DFT results

Ag at the bcc-Mo Σ17 (530)[001] symmetric tilt grain boundary, solute concentration at the boundary of 1 atom/0.87 nm² | DFT (PBEsol) (remark: only its sign in r2SCAN was checked against measurements) | Rice-Wang change in cleavage work per impurity atom (negative when embrittling), impurity at its minimum-energy site on either cleaved surface: -1.67 eV
S substituting for Ti at the coincidence interface of C54 TiSi2(001) with Ru(0001), interface of 1:3 surface cells with one solute atom in each 0.79 nm², lattices rotated 29.9° relative to each other, Ru strain components 2% and 1.4%, shortest cell edge a and longest c | r2SCAN meta-GGA (remark: this method missed its lab check; an idealized interface, with no sites tried inside the Ru; the conductor would break within itself first) | Rice-Wang change in work of separation per solute atom, solute on the Ru fracture surface (negative if embrittling): -4.43 eV | Δ(2γ_int), solute on the Ru fracture surface: -0.90 J m-2
S at the coincidence interface of Cu(111) with β-Si3N4(0001), one solute atom per 0.50 nm², matched at 9:1 surface cells, rotated by 0°, Si3N4 strained by -0.3% and -0.3% | DFT (PBEsol) (remark: the same calculation in r2SCAN missed its lab check; an idealized interface, with no sites tried inside the Si3N4; the conductor would break within itself first; the fracture surfaces are metastable) | Rice-Wang change in work of separation per solute atom, solute on the Cu fracture surface (negative if embrittling): -1.86 eV
titanium atom replacing aluminum at the Σ3 [1-10](111) symmetric tilt grain boundary in RhAl of CsCl type, solute concentration at the boundary of 1 atom/0.61 nm² | r2SCAN meta-GGA (remark: not checked against measurements; the fracture surfaces are metastable) | Rice-Wang change in cleavage work per impurity atom (negative when embrittling), impurity at its minimum-energy site on either cleaved surface: -0.53 eV | W_sep(segregated) − W_sep(clean), solute at the lowest-energy site on either fracture surface: -0.14 J m-2 | E_seg^FS (substitutional in bulk RhAl → lowest-energy site on either fracture surface, negative = bound): -0.71 eV
B-for-Si substitution at the CSL interface of B20 CoSi(001) and TiN(111) (Ti-terminated), solute coverage 1 atom per 1.15 nm², 6:15 coincidence cell, 0° rotation, TiN strained 1.5% and -2.4% | RPBE (remark: the same calculation in r2SCAN missed its lab check; an idealized interface, with no sites tried inside the TiN; the interface was relaxed in a higher electronic state; the conductor would break within itself first) | Rice-Wang strengthening energy per solute atom (positive = strengthening, negative = embrittling), solute remaining on the TiN surface: 2.43 eV
Cl at the Σ9 (114)[1-10] symmetric tilt grain boundary in fcc Ir, one solute atom per 1.25 nm² | r2SCAN meta-GGA (remark: only its sign was checked against measurements; the parted cell's thin grains changed as it relaxed) | change in ideal work of separation per segregant atom, Rice-Wang thermodynamic model, segregant remaining at its as-fractured site (negative if embrittling): -2.79 eV | change in ideal work of separation per area, solute remaining where cleavage leaves it: -0.36 J m-2
interfacial Ru in the Cu(111)/Ta-TaN(0001) coincidence interface (Ta-terminated TaN, WC structure type), solute coverage 1 atom per 0.66 nm², 4:3 coincidence cell, 30° rotation, TaN strained -0.6% and -0.6% | r2SCAN meta-GGA (remark: this method missed its lab check; an idealized interface, with no sites tried inside the TaN; the host has moments that may be an artifact; the conductor would break within itself first) | Rice-Wang strengthening energy per solute atom (positive = strengthening, negative = embrittling), solute remaining on the TaN surface: -0.39 eV | shift in the work of separation per unit interface area due to segregation, for cleavage leaving the solute on TaN: -0.09 J m-2
interstitial oxygen atom at the commensurate interface between tetragonal WSi2(110) and the Ta-terminated (0001) surface of WC-type TaN, solute coverage 1 atom per 0.71 nm², 4:9 coincidence cell, 0.2° rotation, TaN strained 3.1% and 2.3% | DFT (PBEsol) (remark: the same calculation in r2SCAN missed its lab check; an idealized interface, with no sites tried inside the TaN; the conductor would break within itself first) | Rice-Wang strengthening energy per solute atom (positive = strengthening, negative = embrittling), solute remaining on the TaN surface: -2.69 eV
Ti at the Σ5 (001) twist grain boundary in fcc Cu, one solute atom per 0.64 nm² | DFT (PBEsol) (remark: only its sign in r2SCAN was checked against measurements) | change in ideal work of separation per segregant atom, Rice-Wang thermodynamic model, segregant remaining at its as-fractured site (negative if embrittling): 0.72 eV
Ti-for-Ni substitution at the (101) twin interface in MnP-type NiSi, solute concentration at the boundary of 1 atom/1.01 nm² | r2SCAN meta-GGA (remark: not checked against measurements; the fracture surfaces are metastable) | change in ideal work of separation per segregant atom, Rice-Wang thermodynamic model, segregant remaining at its as-fractured site (negative if embrittling): -0.78 eV | change in ideal work of separation per area, solute remaining where cleavage leaves it: -0.12 J m-2 | surface segregation energy from a substitutional site in bulk NiSi, solute left at its as-cleaved site (negative if bound): -2.15 eV
O at the coherent interface of Rh(111) with Ru(0001), one solute atom per 0.75 nm², matched at 1:1 surface cells, rotated by 0°, Ru strained by -0.6% and -0.6% | r2SCAN meta-GGA (remark: this method missed its lab check; an idealized interface, with no sites tried inside the Ru; the host has moments that may be an artifact; the conductor would break within itself first) | Rice-Wang change in work of separation per solute atom, solute on the Rh fracture surface (negative if embrittling): -3.01 eV | Δ(2γ_int), solute on the Rh fracture surface: -0.64 J m-2
interfacial Ag at coincident Cu(111)/Ru(0001), solute coverage 1 atom per 0.72 nm², 13:12 coincidence cell, 16.1° rotation, Ru strained -2.7% and -2.7% | DFT (PBEsol) (remark: the same calculation in r2SCAN missed its lab check; an idealized interface, with no sites tried inside the Ru; the conductor would break within itself first) | Rice-Wang change in work of separation per solute atom, solute on the Cu fracture surface (negative if embrittling): -0.51 eV
Cl substituting for Ir at the Σ5 (310)[001] symmetric tilt grain boundary in IrAl with the CsCl structure, solute concentration at the boundary of 1 atom/0.85 nm² | r2SCAN meta-GGA (remark: not checked against measurements) | Rice-Wang change in cleavage work per impurity atom (negative when embrittling), impurity at its minimum-energy site on either cleaved surface: -3.82 eV | W_sep(segregated) − W_sep(clean), solute at the lowest-energy site on either fracture surface: -0.72 J m-2 | E_seg^FS (substitutional in bulk IrAl → lowest-energy site on either fracture surface, negative = bound): -6.06 eV
Cl_Si substitutional defect at the coincidence-site interface of tetragonal-phase WSi2(110) and Ti-terminated TiN(111), solute coverage 1 atom per 0.71 nm², 4:9 coincidence cell, 0.2° rotation, TiN strained 1.2% and 0.4% | r2SCAN meta-GGA (remark: this method missed its lab check; an idealized interface, with no sites tried inside the TiN; the conductor would break within itself first) | Rice-Wang strengthening energy per solute atom (positive = strengthening, negative = embrittling), solute remaining on the WSi2 surface: -3.78 eV | shift in the work of separation per unit interface area due to segregation, for cleavage leaving the solute on WSi2: -0.85 J m-2
Cl substituting for Ti at the coincidence interface of C54 TiSi2(001) with Ti-terminated TiN(111), one solute atom per 1.38 nm², matched at 7:19 surface cells, rotated by 4.2°, TiN strained by -3.1% and -3.6%, with a the shortest axis and c the longest | RPBE (remark: the same calculation in r2SCAN missed its lab check; an idealized interface, with no sites tried inside the TiN; the host has moments that may be an artifact; the interface was relaxed in a higher electronic state; the conductor would break within itself first) | Rice-Wang strengthening energy per solute atom (positive = strengthening, negative = embrittling), solute remaining on the TiN surface: -3.90 eV
interstitial N at the (011) twin boundary in C54 TiSi2, one solute atom per 1.13 nm², with a the shortest axis and c the longest | DFT (PBEsol) (remark: not checked against measurements; the fracture surfaces are metastable) | change in ideal work of separation per segregant atom, Rice-Wang thermodynamic model, segregant remaining at its as-fractured site (negative if embrittling): -1.44 eV
interstitial N at the coincidence interface of Al-terminated θ-CuAl2(001) with O-terminated α-quartz SiO2(0001), solute coverage 1 atom per 1.08 nm², 3:5 coincidence cell, 15° rotation, SiO2 strained 3.5% and -0.4% | DFT (PBEsol) (remark: the same calculation in r2SCAN missed its lab check; an idealized interface, with no sites tried inside the SiO2; the partner has distorted; the conductor would break within itself first; the fracture surfaces are metastable; the bare oxygen-rich face may have a lower form) | Rice-Wang strengthening energy per solute atom (positive = strengthening, negative = embrittling), solute remaining on the CuAl2 surface: 0.35 eV
interstitial B at the Σ11 (113)[1-10] symmetric tilt grain boundary in L12 Al3Sc, solute concentration at the boundary of 1 atom/1.11 nm² | DFT (PBEsol) (remark: not checked against measurements) | change in ideal work of separation per segregant atom, Rice-Wang thermodynamic model, segregant remaining at its as-fractured site (negative if embrittling): 0.40 eV
molybdenum atom replacing nickel at the Σ3 [1-10](112) symmetric tilt grain boundary in NiAl of CsCl type, solute concentration at the boundary of 1 atom/0.80 nm² | DFT (PBEsol) (remark: not checked against measurements) | Rice-Wang change in cleavage work per impurity atom (negative when embrittling), impurity at its minimum-energy site on either cleaved surface: 0.13 eV
As substituting for Si at the (103)[010] symmetric tilt grain boundary in C11b MoSi2, one solute atom per 0.99 nm² | r2SCAN meta-GGA (remark: not checked against measurements) | Rice-Wang change in cleavage work per impurity atom (negative when embrittling), impurity at its minimum-energy site on either cleaved surface: -1.31 eV | W_sep(segregated) − W_sep(clean), solute at the lowest-energy site on either fracture surface: -0.21 J m-2 | E_seg^FS (substitutional in bulk MoSi2 → lowest-energy site on either fracture surface, negative = bound): -1.42 eV
S substituting for Si at the coincidence interface of B20 CoSi(001) with Ru(0001), solute coverage 1 atom per 0.96 nm², 5:15 coincidence cell, 11.6° rotation, Ru strained 2.5% and -1.4% | RPBE (remark: the same calculation in r2SCAN missed its lab check; an idealized interface, with no sites tried inside the Ru; the interface was relaxed in a higher electronic state; the host has moments that may be an artifact; the conductor would break within itself first) | Rice-Wang strengthening energy per solute atom (positive = strengthening, negative = embrittling), solute remaining on the CoSi surface: -1.27 eV
interstitial C at the (211) twin boundary in θ-CuAl2, solute concentration at the boundary of 1 atom/0.74 nm² | DFT (PBEsol) (remark: not checked against measurements) | Rice-Wang change in cleavage work per impurity atom (negative when embrittling), impurity at its minimum-energy site on either cleaved surface: -0.10 eV
S at the (11-24)[1-100] symmetric tilt grain boundary in hcp Ru, one solute atom per 0.65 nm² | RPBE (remark: only its sign in r2SCAN was checked against measurements) | Rice-Wang change in cleavage work per impurity atom (negative when embrittling), impurity at its minimum-energy site on either cleaved surface: -2.43 eV
substitutional P on the Si site at the coherent C54 TiSi2(001)/O-terminated α-quartz SiO2(0001) interface, 1 solute per 0.59 nm², 1:1 surface-cell coincidence, twist 0.1°, SiO2 strain -2.9% and -3.4%, axes set so that a < b < c | RPBE (remark: the same calculation in r2SCAN missed its lab check; an idealized interface, with no sites tried inside the SiO2; the conductor would break within itself first; the fracture surfaces are metastable; the bare oxygen-rich face may have a lower form) | Rice-Wang strengthening energy per solute atom (positive = strengthening, negative = embrittling), solute remaining on the TiSi2 surface: -0.34 eV
interstitial F at the coincidence interface of RuAl(110) with N-terminated TiN(111), one solute atom per 1.64 nm², matched at 13:21 surface cells, rotated by 11.3°, TiN strained by 1.7% and -1.2% | DFT (PBEsol) (remark: the same calculation in r2SCAN missed its lab check; an idealized interface, with no sites tried inside the TiN; a lower, rearranged form isn't counted) | Rice-Wang strengthening energy per solute atom (positive = strengthening, negative = embrittling), solute remaining on the TiN surface: -2.61 eV
B substituting for Si at the Σ11 (113)[1-10] symmetric tilt grain boundary in fluorite CoSi2, one solute atom per 0.94 nm² | r2SCAN meta-GGA (remark: not checked against measurements; the fracture surfaces are metastable; the host has moments that may be an artifact) | Rice-Wang change in cleavage work per impurity atom (negative when embrittling), impurity at its minimum-energy site on either cleaved surface: 0.05 eV | W_sep(segregated) − W_sep(clean), solute at the lowest-energy site on either fracture surface: 0.01 J m-2 | E_seg^FS (substitutional in bulk CoSi2 → lowest-energy site on either fracture surface, negative = bound): -1.20 eV
Al at the Mo(110)/Si-terminated 3C-SiC(111) coincidence interface, solute coverage 1 atom per 0.84 nm², 6:5 coincidence cell, 19.5° rotation, SiC strained 2.3% and 0.2% | r2SCAN meta-GGA (remark: this method missed its lab check; an idealized interface, with no sites tried inside the SiC; includes a transfer of charge that parted faces wouldn't have) | Rice-Wang strengthening energy per solute atom (positive = strengthening, negative = embrittling), solute remaining on the SiC surface: -0.72 eV | shift in the work of separation per unit interface area due to segregation, for cleavage leaving the solute on SiC: -0.14 J m-2
interstitial F at the coincidence interface of Si-terminated NiSi2(111) with Ti-terminated TiN(111), solute coverage 1 atom per 0.88 nm², 7:12 coincidence cell, 10.9° rotation, TiN strained -2.8% and -2.8% | RPBE (remark: the same calculation in r2SCAN missed its lab check; an idealized interface, with no sites tried inside the TiN; the conductor would break within itself first) | Rice-Wang strengthening energy per solute atom (positive = strengthening, negative = embrittling), solute remaining on the TiN surface: -2.45 eV
silver atom replacing aluminum at the Σ3 [1-10](112) symmetric tilt grain boundary in RuAl of CsCl type, solute concentration at the boundary of 1 atom/0.87 nm² | r2SCAN meta-GGA (remark: not checked against measurements; a lower, rearranged form isn't counted; the host has moments that may be an artifact) | change in ideal work of separation per segregant atom, Rice-Wang thermodynamic model, segregant remaining at its as-fractured site (negative if embrittling): -1.16 eV | change in ideal work of separation per area, solute remaining where cleavage leaves it: -0.21 J m-2 | surface segregation energy from a substitutional site in bulk RuAl, solute left at its as-cleaved site (negative if bound): -1.79 eV
Cu substituted for W at the (211) twin boundary of C11b-type WSi2, solute concentration at the boundary of 1 atom/0.85 nm² | DFT (PBEsol) (remark: not checked against measurements) | Rice-Wang change in cleavage work per impurity atom (negative when embrittling), impurity at its minimum-energy site on either cleaved surface: -1.82 eV
S at the Mo(110)/β-Si3N4(0001) coincidence interface, solute coverage 1 atom per 1.05 nm², 15:2 coincidence cell, 19.5° rotation, Si3N4 strained 3.6% and 1.5% | r2SCAN meta-GGA (remark: this method missed its lab check; an idealized interface, with no sites tried inside the Si3N4; the fracture surfaces are metastable; includes a transfer of charge that parted faces wouldn't have) | Rice-Wang strengthening energy per solute atom (positive = strengthening, negative = embrittling), solute remaining on the Si3N4 surface: -0.40 eV | shift in the work of separation per unit interface area due to segregation, for cleavage leaving the solute on Si3N4: -0.06 J m-2
Cl at the coincidence interface of Mo(110) with Ti(0001), one solute atom per 1.05 nm², matched at 15:14 surface cells, rotated by 0.4°, Ti strained by 1.4% and -0.6% | DFT (PBEsol) (remark: the same calculation in r2SCAN missed its lab check; an idealized interface, with no sites tried inside the Ti; the partner has distorted; a lower, rearranged form isn't counted) | Rice-Wang change in work of separation per solute atom, solute on the Ti fracture surface (negative if embrittling): -4.80 eV